Calculated properties

r²SCAN run on β-Si3N4 [P63/m], Bi on Si's site, net spin 1 μB at charge 0 and 0 μB at charge -1, in a metastable form at charge -1 (remark: one charge is never the lowest (negative U)) finished: mass-weighted displacement ΔQ between the charge states (0/-1) = 26.39 amu^½ Å, largest displacement of an atom between the charge states (0/-1) = 1.75 Å
DD-r2SCAN run on α-aluminium oxide, Ir replacing Al (Ir_Al), N↑ − N↓ equivalent to 1 μB at q = -1 and 2 μB at q = -2 (remark: one charge is never the lowest (negative U); the spin is unsure) finished: mass-weighted displacement ΔQ between the charge states (-1/-2) = 2.98 amu^½ Å, largest displacement of an atom between the charge states (-1/-2) = 0.17 Å